Computed values

Sr12LaLu23O48 (Cm, No. 8) by r2SCAN → volume 14 Å³ per atom
alpha-Ti (P63/mmc, No. 194), In as a dilute alloying solute by r2SCAN → heat of solution of In on Ti's site -0.51 eV, heat of solution of In on Ti's site at saturation 0.28 eV, change of volume by one atom of In on Ti's site 3.6 Å³
RhGa15Ge4Sb8Te4 (Cm) by r2SCANh → largest atomic moment 0.34 μB, magnetisation 0.01 T
Ge5Te4Se (I4/mmm, No. 139) by HSE06+D3 → magnetic moment 0.0 μB per atom
LaV3O9 (P21/m, No. 11) by a search for surface states (r2SCAN) (remark: may differ on a face or cut of like energy) → computed semilocal surface band gap 2.84 eV
Cu16Hg7ZnGe8S32 (Cm) by r2SCANh → volume 20 Å³ per atom
ZrMoN (P4/nmm, No. 129) by r2SCAN+rVV10 → bulk modulus 262 GPa
Ba24Hf5WO36 (P-3, No. 147) by r2SCAN → shear modulus 34 GPa, Young's modulus 89 GPa
hexagonal NiSb by r2SCAN+rVV10 → formation energy -0.3 eV per atom; vs observed: formation enthalpy = -20 kcal/mol (298 K)
InVO4 (P-1, No. 2) by G0W0@r2SCAN (with r2SCAN's spin-orbit coupling added) → computed least direct gap by G0W0 with spin-orbit coupling 3.85 eV, computed excess of the least direct gap over the band gap by G0W0 with spin-orbit coupling 0.22 eV
Ni2CrS4 (001) surface (Imma, No. 74) by r2SCAN → surface energy 0.7 J/m²
Be2PbSiP4 (I-4, No. 82) by r2SCAN+rVV10 → formation energy -0.2 eV per atom